{"formula": "VFe4Co", "sg": "P4/mmm, no. 123", "xc": "the RPA on the volume (on r2SCAN's orbitals)", "RPA equilibrium volume [Å³ per atom]": 11.98}